| Crystal | Symmetry | Case | Method | Remark | Only stable charge [e] |
|---|---|---|---|---|---|
| GaAlSb$_2$ (gallium aluminum antimonide) | P$\bar{4}$m2, no. 115 | Gd dopant on a Ga site (Gd$_{Ga}$), ordered phase of the alloy | r²SCAN+rVV10 with HSE06 band edges | - | 0.00 |
| cristobalite-like germanium(IV) selenide | I$\bar{4}$2d, no. 122 | K at an interstitial site (K$_{i}$) | DD-RSH-CAM | a lower state may be missing; the carriers may be the host's own; a further charge may be stable; this method missed its lab check | 1 |
| rhombohedral dibismuth triselenide | - | S dopant on a Se site (S$_{Se}$), at the 3a Wyckoff position with 6 Bi nearest neighbours, average distance 3.07 Å | DD-RSH-CAM | this method missed its lab check | 0.00 |
| luzonite Ga$_3$AlAs$_4$ | - | Gd dopant on an Al site (Gd$_{Al}$), ordered phase of the alloy | DD-RSH-CAM | - | 0.00 |
| Al$_8$SbAs$_7$ | F$\bar{4}$3m, no. 216 | La dopant on an Al site (La$_{Al}$), ordered-alloy host, Wyckoff position 16e, coordinated by 4 As atoms (mean bond length 2.48 Å) | r²SCAN with HSE06 band edges | a lower state may be missing | 0.00 |
| MgZn7Se8 | F-43m | Be on Zn's site, an ordered alloy, on the 24g site with 4 Se neighbours at a mean 2.46 Å | DD-RSH-CAM | - | 0.00 |
| InAl$_3$P$_4$ (indium aluminum phosphide) | P$\bar{4}$3m, no. 215 | B dopant on an In site (B$_{In}$), ordered phase of the alloy | DD-RSH-CAM | - | 0.00 |
| α-diantimony tritelluride | - | Bi dopant on a Sb site (Bi$_{Sb}$) | HSE | this method missed its lab check | 0.00 |
| GeSi$_3$ | P$\bar{4}$m2, no. 115 | Mo dopant on a Si site (Mo$_{Si}$), ordered alloy, Wyckoff position 1c coordinated by 4 Si atoms at 2.36 Å on average | DD-RSH-CAM | this method missed its lab check | 0.00 |